NbPd14Ag in P4/mmm, neutral vacancy on the Pd sublattice (VPd) (site 3 of 5), 32-atom cell | DFT (LDA) | DOS within ~0.4 eV of EF: 1.141 states/eV per atom